Simulation summary

Compound & Space group & Case & Theory & Remark & Result \\
\hline
Nb & Im-3m & Ga on Nb's site at the 1/2⟨111⟩ 71° mixed dislocation, Burgers vector 1/2⟨111⟩, line along ⟨111⟩, glide plane (110), one defect per 8.5 Å of line & RPBE on PBEsol geometries & the same calculation in r2SCAN missed its lab check in other metals & binding energy to the dislocation (positive if they attract) 0.41 eV \\
SiC (silicon carbide) & No. 186 & Si-site Mo impurity at the basal 90° Shockley partial dislocation with C core, 4H polytype, Burgers vector 1/3⟨1-100⟩, line along ⟨11-20⟩, glide plane (0001), core structure: glide set, with the single-period reconstruction, one defect per 12.3 Å of line & HSE06 on r2SCAN geometries & the same calculation in r2SCAN missed its lab check in Si; the clean core has a lower form, which was corrected for & binding energy to the dislocation (positive if they attract, Fermi level 0.51 eV above the valence band) 1.61 eV; binding energy to the dislocation (positive if they attract, Fermi level 2.61 eV above the valence band) 2.22 eV \\
InP & F-43m & N on P's site at the In core of the 90° Shockley partial, Burgers vector 1/6⟨112⟩, line along ⟨110⟩, glide plane (111), core structure: glide set, with the double-period reconstruction, one defect per 16.7 Å of line & r2SCAN & this method missed its lab check in Si & binding energy to the dislocation (positive if they attract, Fermi level 0.54 eV above the valence band) 0.44 eV; binding energy to the dislocation (positive if they attract, Fermi level 1.03 eV above the valence band) 0.43 eV \\
GaSb (gallium antimonide) & No. 216 & Ga-site B in the core of the 90° Ga-core Shockley partial, Burgers vector 1/6⟨112⟩, line along ⟨110⟩, glide plane (111), core structure: glide set, with the double-period reconstruction, one defect per 17.3 Å of line & r2SCAN & this method missed its lab check in Si & binding energy to the dislocation (positive if they attract, charge 0) 0.44 eV \\
Mo & Im-3m & Cr on Mo's site at the ⟨100⟩ edge dislocation, Burgers vector ⟨100⟩, line along ⟨011⟩, glide plane (011), one defect per 8.9 Å of line & r2SCAN on PBEsol geometries & this method missed its lab check in other metals & binding energy to the dislocation (positive if they attract) 1.09 eV \\
GaP & F-43m & Ni on Ga's site at the P core of the perfect 60° dislocation, Burgers vector 1/2⟨110⟩, line along ⟨110⟩, glide plane (111), core structure: glide set, with a 5/7 ring and a single period, one defect per 15.4 Å of line & HSE06 on r2SCAN geometries & the same calculation in r2SCAN missed its lab check in Si; includes the potential of a charged line, which depends on the cell & binding energy to the dislocation (positive if they attract, Fermi level at mid-gap, charge +1 at the core and -1 in the bulk) 0.54 eV; binding energy to the dislocation (positive if they attract, charge -1) 0.38 eV \\
GaAs (gallium arsenide) & No. 216 & As-site O at the As-core Frank partial dislocation of vacancy character, b = 1/3⟨111⟩, line direction ⟨110⟩, stacking fault on (111), lowest-energy core structure found, one defect per 16.0 Å of dislocation line & HSE06 on r2SCAN geometries & the same calculation in r2SCAN missed its lab check in Si; the clean core has a lower form, which was corrected for; includes the potential of a charged line, which depends on the cell & binding energy to the dislocation (positive if they attract, charge +1) 1.79 eV; binding energy to the dislocation (positive if they attract, charge -1) 1.94 eV \\
C (carbon) & No. 227 & O_C at a Lomer edge dislocation, Burgers vector 1/2⟨110⟩, line along ⟨110⟩, glide plane (001), core structure: 5/7 ring, one defect per 10.1 Å of line & HSE06 on r2SCAN geometries & the same calculation in r2SCAN missed its lab check in Si; the crystal between the cell's cores is strongly sheared & binding energy to the dislocation (positive if they attract, charge 0) 4.34 eV; binding energy to the dislocation (positive if they attract, charge +1) 3.06 eV; binding energy to the dislocation (positive if they attract, charge -1) 5.15 eV \\
Si (silicon) & No. 227 & La_i at the core of the undissociated screw dislocation, Burgers vector 1/2⟨110⟩, line along ⟨110⟩, core structure: glide set, reconstructed with a double period, one defect per 15.4 Å of line & dielectric-dependent r2SCAN hybrid on r2SCAN geometries & the same calculation in r2SCAN missed its lab check; the clean core has a lower form, which was corrected for & binding energy to the dislocation (positive if they attract, charge +1) 3.58 eV \\
AlN (aluminum nitride) & No. 186 & Cr_Al at an a-type edge threading dislocation, Burgers vector 1/3⟨11-20⟩, line along [0001], glide plane (1-100), core structure: 4 ring, one defect per 10.0 Å of line & r2SCAN & this method missed its lab check in Si; the clean core has a lower form, which was corrected for & binding energy to the dislocation (positive if they attract, Fermi level 0.56 eV above the valence band) 0.77 eV; binding energy to the dislocation (positive if they attract, Fermi level 3.09 eV above the valence band) 2.38 eV \\
Ge & Fd-3m & As on Ge's site at the 90° Shockley partial, Burgers vector 1/6⟨112⟩, line along ⟨110⟩, glide plane (111), core structure: glide set, with the single-period reconstruction, one defect per 16.1 Å of line & r2SCAN & this method missed its lab check in Si & binding energy to the dislocation (positive if they attract, Fermi level at mid-gap, charge -1 at the core and +1 in the bulk) 0.49 eV; binding energy to the dislocation (positive if they attract, charge +1) 0.22 eV \\
BAs (boron arsenide) & No. 216 & As-site C in the core of the 90° As-core Shockley partial, Burgers vector 1/6⟨112⟩, line along ⟨110⟩, glide plane (111), core structure: glide set, with the double-period reconstruction, one defect per 13.5 Å of line & HSE06 on r2SCAN geometries & the same calculation in r2SCAN missed its lab check in Si; includes the potential of a charged line, which depends on the cell & binding energy to the dislocation (positive if they attract, charge -1) 1.31 eV \\
Pt (platinum) & No. 225 & Pt vacancy at the 60° 1/2⟨110⟩ dislocation, Burgers vector b = 1/2⟨110⟩, ξ = ⟨110⟩, glide on (111), linear defect density of 1 per 8.3 Å & RPBE on PBEsol geometries & the same calculation in r2SCAN missed its lab check in other metals & binding energy to the dislocation (positive if they attract) 0.08 eV \\
ZnO (zinc oxide) & No. 186 & Cu_Zn at an a-type edge threading dislocation, Burgers vector 1/3⟨11-20⟩, line along [0001], glide plane (1-100), core structure: 8 ring, one defect per 10.4 Å of line & HSE06 on r2SCAN geometries & the same calculation in r2SCAN missed its lab check in Si & binding energy to the dislocation (positive if they attract, Fermi level 0.21 eV above the valence band) 0.71 eV; binding energy to the dislocation (positive if they attract, Fermi level 2.45 eV above the valence band) 0.71 eV \\
ZnTe (zinc telluride) & No. 216 & Zn-site Na in the core of the 30° Zn-core Shockley partial, Burgers vector 1/6⟨112⟩, line along ⟨110⟩, glide plane (111), core structure: glide set, unreconstructed, one defect per 17.3 Å of line & r2SCAN & this method missed its lab check in Si; includes the potential of a charged line, which depends on the cell & binding energy to the dislocation (positive if they attract, charge -1) 0.93 eV \\
AlSb (aluminum antimonide) & No. 216 & Sb-site C in the core of the 30° Sb-core Shockley partial, Burgers vector 1/6⟨112⟩, line along ⟨110⟩, glide plane (111), core structure: glide set, with its core atoms paired along the line, one defect per 17.5 Å of line & dielectric-dependent r2SCAN hybrid on r2SCAN geometries & the same calculation in r2SCAN missed its lab check in Si; includes the potential of a charged line, which depends on the cell & binding energy to the dislocation (positive if they attract, charge -1) 0.76 eV \\
AlAs & F-43m & As on Al's site at the As core of the 30° Shockley partial, Burgers vector 1/6⟨112⟩, line along ⟨110⟩, glide plane (111), core structure: glide set, with its core atoms paired along the line, one defect per 16.1 Å of line & r2SCAN & this method missed its lab check in Si & binding energy to the dislocation (positive if they attract, Fermi level 0.69 eV above the valence band) 0.61 eV; binding energy to the dislocation (positive if they attract, Fermi level 1.05 eV above the valence band) 0.85 eV \\
W (tungsten) & No. 229 & W-site In at an edge dislocation with b ∥ ⟨100⟩, ⟨100⟩(011) slip system, dislocation line along ⟨011⟩, one defect every 8.9 Å along the dislocation & PBEsol & the same calculation in r2SCAN missed its lab check & binding energy to the dislocation (positive if they attract) 1.70 eV \\
BP (boron phosphide) & No. 216 & P-site Ge in the core of the 30° P-core Shockley partial, Burgers vector 1/6⟨112⟩, line along ⟨110⟩, glide plane (111), core structure: glide set, with its core atoms paired along the line, one defect per 12.8 Å of line & HSE06 on r2SCAN geometries & the same calculation in r2SCAN missed its lab check in Si; includes the potential of a charged line, which depends on the cell & binding energy to the dislocation (positive if they attract, charge -1) 0.96 eV \\
GaN (gallium nitride) & No. 186 & Cr_Ga at the perfect basal screw dislocation, Burgers vector 1/3⟨11-20⟩, line along ⟨11-20⟩, core structure: shuffle set, in the middle of a six-membered ring, one defect per 12.7 Å of line & r2SCAN & this method missed its lab check in Si & binding energy to the dislocation (positive if they attract, Fermi level 0.16 eV above the valence band) 0.34 eV; binding energy to the dislocation (positive if they attract, Fermi level 2.15 eV above the valence band) 1.10 eV \\
AlP (aluminum phosphide) & No. 216 & P-site Si at the 30° Al-core Shockley partial, Burgers vector 1/6⟨112⟩, line along ⟨110⟩, glide plane (111), core structure: glide set, with its core atoms paired along the line, one defect per 15.5 Å of line & dielectric-dependent r2SCAN hybrid on r2SCAN geometries & the same calculation in r2SCAN missed its lab check in Si; includes the potential of a charged line, which depends on the cell & binding energy to the dislocation (positive if they attract, Fermi level 55% of the way up the gap, charge +1 at the core and -1 in the bulk) 0.90 eV \\
ZnSe & F-43m & Na on Zn's site at the Se core of the 30° Shockley partial, Burgers vector 1/6⟨112⟩, line along ⟨110⟩, glide plane (111), lowest core structure found, one defect per 16.0 Å of line & dielectric-dependent r2SCAN hybrid on r2SCAN geometries & the same calculation in r2SCAN missed its lab check in Si; the core shifts or is rebuilt, so it depends on the defects' spacing; includes the potential of a charged line, which depends on the cell & binding energy to the dislocation (positive if they attract, Fermi level at mid-gap, charge +1 at the core and -1 in the bulk) 0.56 eV \\
Cu & Fm-3m & Nb on Cu's site at the 1/2⟨110⟩ 60° dislocation, Burgers vector 1/2⟨110⟩, line along ⟨110⟩, glide plane (111), one defect per 7.6 Å of line & PBEsol & the same calculation in r2SCAN missed its lab check & binding energy to the dislocation (positive if they attract) 0.32 eV \\